First-principles data

formula & space group & system & method & remark & result \\
\hline
Ga$_{3}$AlP$_{2}$As$_{2}$ & Pmm2 & +1% strain applied along the [001] axis & PBE & - & mean atomic volume 22.3 Å³/atom \\
TaMoS$_{2}$Se$_{2}$ & P3m1 & +3% (0001) biaxial strain & PBE+D3(BJ) & - & strain along the (0001) plane normal -0.847 % \\
MoReS$_{3}$Se & - & 2D slab, uniaxial strain ε$_{xx}$ = +0.75%, x ∥ shortest lattice vector & PET-OMat-S (machine-learned potential) & - & E(ε) − E(0) 0.483 meV per atom; uniaxial membrane stress (negative in compression) 0.688 N/m \\
B$_{2}$NSb & Amm2 & - & r2SCAN+D3(BJ) & doubtful: it includes the strain energy of another functional's geometry & formation enthalpy 0.58 eV atom⁻¹ \\
SnPt$_{3}$S$_{8}$ & - & 2D slab & PBE & - & electron affinity χ 4.79 eV \\
WSiO$_{4}$ & I4$_{1}$md & - & PBEsol & - & crystal density 8.131 g/cm^3; average nearest-neighbour interatomic distance 1.792 angstrom; lattice constant a 6.117 angstrom; c lattice constant 6.025 angstrom; average distance from the W site to its 6 nearest neighbors 2.013 angstrom \\
CdZnGeO$_{4}$ & Imma & - & PBE+D3(BJ) & doubtful & directionally averaged hole effective mass (harmonic mean) 1.481 m₀ \\
damiaoite (PtIn$_{2}$) & - & - & AM05 & - & electronic DOS in a window of about ±0.2 eV centered on the Fermi energy 0.378 states/eV per atom; ⟨v$_{F}$⟩ 11.40 10⁵ m/s; VRH shear modulus G 31.45 GPa; Young's modulus (Voigt–Reuss–Hill average) 85.93 GPa; elastic stiffness coefficient c$_{11}$ 144.7 GPa; elastic stiffness coefficient c$_{12}$ 87.89 GPa \\